[rev-vdW-DF2] atomic H coadsorbed with a pre-existing Cl adlayer (4.4 atoms nm⁻²) on Si-terminated Mo3Si(110), 1.35 nm² cell: minimum bond length from adsorbed-species hydrogen to surface molybdenum = 1.73 Å
[r²SCAN+rVV10] polar Pca2₁ Hf0.5Zr0.5O2 containing Zn on 3.12% of cation sites together with compensating O-site vacancies on 1.56% of O sites, (111) film at 0% biaxial strain, one quasi-random Zr16Hf15ZnO63 cell, uniform polarization reversal with the polar and spacer layers swapping roles (remark: not checked against measurements): barrier height for polarization switching = 55.9 meV per formula unit, energy of the switched state referenced to the as-built state, dopants staying on the same sites = 17.4 meV per formula unit, c-axis spontaneous polarization, half the polarization change on switching = 50.3 μC cm⁻², out-of-plane spontaneous polarisation = 29.3 μC cm⁻²
[rev-vdW-DF2] solid Yb(C11H21Si2)3 (C11H21Si2 has SMILES C[Si](C)(C)c1cc[c-]([Si](C)(C)C)c1), molecular crystal, space group P21/c, 4 formula units per primitive cell: mass density = 1.323 g/cm³, unit-cell length along the unique axis = 13.459 Å
[HISS] O vacancy in the vicinity of the a-InGaZn4O7/a-HfO2 interface, 0.6 Å into the amorphous InGaZn4O7 from interface 1 (remark: one site in one model; one charge is only metastable; the defect moves or rebonds away from this site; a lower state of another sort isn't counted; a lower structure may be missing; the same calculation in HSE06 missed its lab check): +2/+1 trap level above the valence band edge of amorphous InGaZn4O7 = 4.60 eV
[rev-vdW-DF2] CH2 adsorbed on Al/Cu-terminated θ-CuAl2(101) (remark: this method missed its lab check): ΔE_f [CH4(g)/H2(g) reference] = 1.09 eV
[PBE0-D4//rev-vdW-DF2] solid Cr(C6H5F)(CO)3 (C6H5F has SMILES Fc1ccccc1), molecular crystal, space group P21/c, 4 formula units per primitive cell (remark: the same calculation in rev-vdW-DF2 missed its lab check on differences between like compounds; melting and decomposition are ignored; this method overstates metal-organics' vapor pressures, on average over tenfold): decadic logarithm of the saturation pressure p_sat in Pa at 25 °C = 0.3, decadic logarithm of the saturation pressure p_sat in Pa at 75 °C = 2.6, decadic logarithm of the saturation pressure p_sat in Pa at 125 °C = 4.2, temperature at which the vapour pressure of the solid reaches 1 Torr = 337 K
[HSE06 (relaxed in HSE06)] an interstitial O2 molecule in amorphous In-Zn oxide (In:Zn = 1:5), at a site beside a void where it rests at charge 0 as a triplet O2 molecule, with O bonded to Zn at 2.26 Å, and O bonded to Zn at 2.24 Å, Fermi level at the conduction band minimum, against O2 gas (remark: a learned potential made the glass; not checked against measurements, and a related check on crystals missed; without dispersion; one site in one model): defect formation energy, q = -1 = 0.33 eV, defect formation energy, q = -2 = 0.06 eV
[ωB97M-V//ωB97X-D3(BJ)] gas-phase dissociation Zr(NMe2)3(SMe) → Zr(NMe2)2(SMe) + NMe2 (remark: not checked against measurements): energy required to break the bond at T = 0 K = 3.86 eV